According to PBE+D3, Au3Y (Pmmn) has a formation enthalpy of -0.73 eV atom⁻¹.